| Crystal | Case | Theory | Remark | Result |
|---|---|---|---|---|
| α-cristobalite SiO$_{2}$(101) with 4.9 Q³ silanols/nm² | N atom (in C12H31MoN4; bonded to C and Mo) of the adsorbed product of the step O-H* + Mo(NtBu)2(NMe2)2 → O-Mo(NtBu)(NHtBu)(NMe2)2*, 0.61 nm⁻² coverage | r²SCAN ΔSCF on r²SCAN+rVV10 geometries | its lab check passed, but had no case like this; the product may have lower forms | binding energy E$_{b}$ of the nitrogen 1s level with respect to the vacuum level of the surface without adsorbates (calibrated to one measured line) 403.34 eV |
| amorphous InGaZnO4 of low density (5.53 g/cm³) | Ga atom (neighbours O at 1.83, 1.92 and 1.92 Å; H at 1.53 Å; nearest metal Ga at 2.73 Å; 1.53 Å from the defect) at interstitial H (charge -1; as H on metal; nearest metals Ga at 1.5 Å, Ga at 2.5 Å, Zn at 2.8 Å, Ga at 3.3 Å and Ga at 3.4 Å) | HSE06 ΔSCF on r²SCAN geometries | not checked against measurements; a learned potential made the glass; usually not the lowest form at this charge; includes a lasting rearrangement of the glass; without the cell's charged background, about 0.2 eV higher per unit of positive charge | Ga 2p core-level shift (CLS) from the mean Ga binding energy in the pristine film -0.22 eV |